| Crystal | System | Method | Remark | Ionization energy [eV] |
|---|---|---|---|---|
| zinc-blende cadmium oxide | (110) surface plane, 10.9 Å film | DFT-PBE | - | 5.72 |
| Hf₃SeS₅ | two-dimensional structure | DFT (LDA) | doubtful | 6.93 |